First-principles data

L10 AuCu (P4/mmm), -0.8% uniaxial strain along [001] | hybrid DFT (HSE06) (remark: without LO-TO splitting) | highest zone-center phonon frequency: 186 cm⁻¹